{"formula": "monoclinic Ag3In2GaSe6", "sg": "C2, no. 5", "xc": "HSE", "calculated maximum gap around the Fermi energy [eV]": 1.135, "calculated HOMO-LUMO gap [eV]": 1.135}
{"formula": "La2Bi2O4IBr3", "sg": "I4mm", "xc": "r2SCAN+D3(BJ)", "threshold energy for strong absorption (10 per micrometer) [eV]": 3.913, "reflectance at 589 nm [%]": 17.77, "index of refraction at 589 nm": 2.458, "absorption index k at 589 nm": 0.000, "index of refraction at 193 nm": 1.859, "absorption index k at 193 nm": 1.767}